PdHg [P2₁3], geometry optimized at the r²SCAN level | PBEsol + Boltzmann transport with a constant mean free path (remark: the same calculation in r2SCAN missed its lab check) | apparent carrier density from the size of the mean Hall coefficient at 295 K 7.45 ×10²² cm⁻³ | Hall mobility at 295 K per nm of mean free path 0.648 cm²/(V s)
BaIr₂P₂ [I4/mmm], geometry optimized at the r²SCAN level | r2SCAN + Boltzmann transport with a constant mean free path (remark: this method missed its lab check) | apparent carrier density from the size of the mean Hall coefficient at 295 K 14.1 ×10²² cm⁻³ | Hall mobility at 295 K per nm of mean free path 0.294 cm²/(V s)